We ran r2SCAN on an In atom (with a share of the trapped electrons; neighbours O at 2.13, 2.14, 2.25 and 2.31 Å; nearest metal In at 3.00 Å; 4.82 Å from the defect) at an O vacancy holding one H (charge -1; as H on metal; the missing O was bonded to 2 In and 2 Zn; nearest metals Zn at 1.9 Å, Zn at 2.0 Å, In at 2.2 Å, In at 2.4 Å and Zn at 3.3 Å) in amorphous In-Zn oxide (In:Zn = 1:2) (remark: such values missed their lab check, which had only other elements; a learned potential made the glass; it may ionize in a larger cell; metals trap two of the electrons, and in HSE06 such forms are almost never as stable as charge +1) and found that its ¹¹⁵In NQCC (C_Q) is 258 MHz and its electric field gradient asymmetry parameter is 0.48.

When a surface O atom (bonded to H and Si, and to Zr of the adsorbate; donating an H bond to N; level with the adsorbate-free surface's top heavy atom) beside intact adsorbed Zr(NMe2)4 on Si(100)-(2×1), with one OH and one H on each dimer, and every OH on the same side of the row (coverage 0.85 per nm²) is calculated with r2SCAN on r2SCAN+rVV10 geometries (remark: at best metastable, as a reacted form is lower), the ground-state partial charge on O from Bader analysis is -1.53 e and the Bader charge on core-ionised O, counting the hole's positive charge is -0.94 e.

We ran B2GP-PLYP-D3(BJ)//ωB97X-D3(BJ) on the gas-phase dissociative electron attachment e⁻ + SeMe(SiH3) → Se(SiH3)⁻ + CH3 (remark: not checked against measurements) and found that its thermodynamic energy threshold E_thr at 0 K is -0.01 eV.

We ran transition-state theory on rev-vdW-DF2//r2SCAN+rVV10 on the reaction [C4H9O3P]H* + RuO4 → [C4H9O3P]RuO3(OH)* at a full inhibitor layer of butylphosphonic acid (bound by BuPO3H2 → PC4H10O3* + ½ H2; 5.4 per nm²), less one molecule per cell, on pristine Cu(111) (lateral cell area 1.48 nm², under 10 Pa of gas) (remark: not checked against measurements; from a constrained structure, not a true saddle; its electronic state is in doubt; the adsorbed precursor is ionized, so this holds only at about one per cell; the rate leaves out the wait in a deeper state, so may be far too fast; the reference layer relaxed to a lower form; the top may be a constrained point on the way into the layer; with estimated vibrations) and found that its base-10 logarithm of the per-site net rate in s⁻¹ at 150 °C, assuming no competing reactions is -3.5, its base-10 logarithm of the per-site net rate in s⁻¹ at 250 °C, assuming no competing reactions is -3.1 and its base-10 logarithm of the per-site net rate in s⁻¹ at 350 °C, assuming no competing reactions is -4.3.

When a 3-atom Mo cluster on Ru(0001), with a quarter layer of O in hcp hollows (2×2) (lowest form found, unreacted with the surface) is calculated with RPBE (remark: the same calculation in r2SCAN+rVV10 missed its lab check; rests on an intact structure that is metastable against reacting with the surface), the island binding energy per atom with respect to well-separated adatoms (> 0 if bound) is 0.71 eV, the detachment energy of one atom to an isolated adatom is 1.14 eV, the excess energy per atom relative to the bulk metal is 1.54 eV and the Eb = (E_slab + n E_atom − E_cluster/slab)/n is 4.11 eV.

We ran HSE06 on r2SCAN geometries on an In atom (bonded to 6 O at 2.08 to 2.44 Å) in a-In–Ga–Zn–O with cation ratio In:Ga:Zn = 1:2:1 (non-defective cell, melt-quench realization 2) (remark: such values missed their lab check, which had only other elements; a learned potential made the glass) and found that its ¹¹⁵In NQCC (C_Q) is 182 MHz.

When the gas-phase dissociative ionization e⁻ + SiClBrI → SiClI⁺ + Br + 2 e⁻ is calculated with ωB97M-V//ωB97X-D3(BJ) (remark: not checked against measurements), the thermodynamic energy threshold E_thr at 0 K is 11.17 eV.

When the (H(i) + F(i)) complex in monoclinic zirconium(IV) oxide (defect charge -1, electron spin 1/2, point symmetry ~C1) is calculated with DD-PBE0 on HSE06 geometries (remark: this charge is never the stable one), the integrated spin density summed over all F sites is 0.00 electrons, the integrated spin density summed over all H sites is 0.01 electrons, the integrated spin density summed over all O sites is 0.28 electrons and the integrated spin density summed over all Zr sites is 0.70 electrons.

We ran r2SCAN on HSE06 geometries on the (Vac(O) + Vac(O)) complex in cubic yttrium sesquioxide (charge -1, spin 1/2, about C2 symmetry, nucleus: Y with 5 O at 2.23 to 2.33 Å, 3.56 Å from the atom with the most spin, mean of 2 alike) and found that its site spin magnetisation (Voronoi-cell integration) is -0.001 electrons.

When C on O's site next to N on O's site in alpha-quartz SiO2 (P3221) (charge 0, spin 1/2, about C1 symmetry, nucleus: O with 2 Si at 1.61 to 1.62 Å, 2.75 Å from the atom with the most spin) is calculated with PBEsol on HSE06 geometries, the ¹⁷O Fermi contact term is -4.32 MHz, the A_dip(¹⁷O) (A∥ = A_iso + 2A_dip) is -3.68 MHz, the ¹⁷O NQCC is -4.73 MHz and the site spin magnetisation (Voronoi-cell integration) is 0.022 electrons.

We ran B2GP-PLYP-D3(BJ)//ωB97X-D3(BJ) on the gas-phase dissociative electron attachment e⁻ + Ni(EtCp)F → NiF⁻ + EtCp (remark: not checked against measurements; a ground state's spin is unsure) and found that its thermodynamic energy threshold E_thr at 0 K is 2.17 eV.

We ran HSE06 on r2SCAN+rVV10 geometries on rock salt AlN with La on 8.33% of the cation sites (stress-free, one quasi-random Al44La4N48 cell) (remark: the same calculation in r2SCAN+rVV10 missed its lab check) and found that its energy above the wurtzite phase is 480.7 meV per formula unit.

When the bromine–barium neutral-atom pair in isolation (lowest-lying state found, measured from the free-atom dissociation limit) is calculated with scalar-relativistic Hartree-Fock (remark: not checked against measurements), the pair potential V(r) at r = 1.3 Å is 85.99 eV, the pair potential V(r) at r = 1.4 Å is 61.08 eV, the pair potential V(r) at r = 1.5 Å is 43.30 eV, the pair potential V(r) at r = 1.6 Å is 30.25 eV, the pair potential V(r) at r = 1.8 Å is 13.99 eV and the pair potential V(r) at r = 2 Å is 5.268 eV.

We ran HSE06 on r2SCAN+rVV10 geometries on an unsupported 6-cation-layer Hf0.5Zr0.5O2 (112) slab cleaved from the tetragonal P42/nmc phase (orientation given in the axes of a 3.6 × 3.6 × 5.2 Å cell, Hf planes alternating with Zr planes, both faces clean) (remark: not checked against measurements; the film left that phase as it relaxed, and what it became depends on the search; the k-mesh can miss a band edge) and found that its average ionization potential of the two surfaces is 6.55 eV, its χ (mean of both faces) is 1.42 eV and its computed Eg (counting any surface states) is 5.13 eV.

We ran B2GP-PLYP-D3(BJ)//ωB97X-D3(BJ) on the H⁻ + AlHBr⁺ ion-pair channel of gas-phase AlH2Br under electron impact (remark: not checked against measurements) and found that its thermodynamic energy threshold E_thr at 0 K is 10.21 eV.

When a freestanding GaSe monolayer with one Se atom replaced by OH is calculated with HSE06 (remark: such sites, shapes and spins missed their lab check), the total spin magnetisation (q = +1) is 0.0 Bohr magnetons, the total spin magnetisation (q = 0) is 1 Bohr magnetons and the total spin magnetisation (q = -1) is 0.0 Bohr magnetons.

We ran r2SCAN+rVV10 on antipolar orthorhombic Hf0.5Zr0.5O2 (Pbca) with 12.5 cat.% Gd, 6.25 cat.% Ce and charge-compensating oxygen vacancies (3.12% of O sites) (zero stress, one Hf13Zr13Gd4Ce2O62 special quasirandom structure (SQS)) (remark: the antipolar phase is strongly distorted) and found that its average Bader charge of Gd is 2.21 e, its average Bader charge of Hf is 2.72 e, its average Bader charge of Zr is 2.68 e, its average Bader charge of Ce is 2.40 e and its average Bader charge of O is -1.35 e.

When the reaction PhPO3H2 → C6H6O3P* + H* (by C-H scission; PhPO3H2 = phenylphosphonic acid) on bare Mo(110) (1.12 nm² cell) is calculated with RPBE//r2SCAN+rVV10 (remark: r2SCAN+rVV10 missed its lab check on barriers), the ETS − EIS, with the adsorbed state as initial state (IS) is 0.89 eV and the energy of the transition state with respect to the separated reactants is -0.54 eV.

When gaseous [In(OEt)]2 is calculated with PBE0-D3(BJ), the r(In-O) between the central atom and the ligand is 2.219 Å, the IAO net atomic charge on the central indium atom is 0.46 e, the Bader partial charge on the In centre is 0.72 e and the intramolecular distance between the two central atoms is 3.580 Å.

We ran r2SCAN+rVV10 on the reaction SiCl2(g) + Cl* → SiCl3* (insertion in a surface bond) at a surface Si atom on Cl-covered Si0.5Ge0.5(001)-2×1, strained to the lattice of Si (−2.0%) (2.36 nm² cell) (remark: one random arrangement of the alloy) and found that its product-state bond length of the newly formed Si–Si bond is 2.34 Å and its Si-Cl bond length of the newly formed bond in the product is 2.05 Å.

We ran CCSD(T)//PBE0-D3(BJ) on the gas-phase reaction Zr(NMe2)3(NEtMe) → Zr(NMe2)2(NEtMe) + NMe2 (remark: not checked against measurements) and found that its BDE at 298 K is 374.9 kJ mol⁻¹.

When an intermediate of the gas-phase oxidative addition Ru(C2H5)Cp(CO) + H2 → RuH2(C2H5)Cp(CO) (singlet spin state, old bonds retained alongside the new) is calculated with ωB97M-V//ωB97X-D3(BJ) (remark: not checked against measurements), the relative enthalpy ΔH at 298 K (isolated reactants taken as zero) is -37.7 kJ mol⁻¹.

We ran one-shot HSE06 on r2SCAN+rVV10 orbitals and geometries on a free-standing (011) film of 8 cation layers cut from polar orthorhombic (Pca21) HfO2 (polar axis c, with 1 HCl taken up on each face per 37 Å² cell) (remark: not checked against measurements; it may have no barrier to the lower form; sensitive to the arrangement of H; only metastable; the k-mesh can miss a band edge) and found that its surface ionization energy at the positive end of the polarization is 6.59 eV, its IE of the P⁻ face is 8.91 eV, its Eea (positively polarised face) is 2.65 eV, its electron affinity (negative polarization face) is 4.97 eV and its computed Eg (counting any surface states) is 3.95 eV.

We ran r2SCAN on the point defect Zr(i) in zirconium monosilicide (Cmcm) (remark: not checked against measurements; its lowest form is Zr on Si's site plus Si interstitial; a lower path may exist) and found that its ΔVm (b axis) is 1.9 Å3, its attempt frequency for hops along the b axis (Vineyard theory) is 6.1 THz and its modulus of the imaginary phonon frequency at the saddle-point configuration, jump along [010] is 1.2 THz.